tetragonal CuV2Si [P4/mmm], using the V2CuAl cell parameters
functional: AM05
density of states within about 0.2 eV of the Fermi level: 0.567 states/eV per atom

TaPt2SSe5 [P3m1]
functional: TM
density of states within about 0.2 eV of the Fermi level: 0.257 states/eV per atom

L12 Ir3Ti [Pm-3m]
functional: optB88-vdW
density of states within about 0.2 eV of the Fermi level: 0.731 states/eV per atom
mean Fermi velocity: 4.643 10⁵ m/s

cubic FeSc3O [Pm-3m], under biaxial strain of -1.5% in the (111) plane, other dimensions fixed
functional: AM05
density of states within about 0.2 eV of the Fermi level: 1.175 states/eV per atom
spin polarisation near the Fermi level: 17.05 %
largest spin moment on one atom: 2.219 μB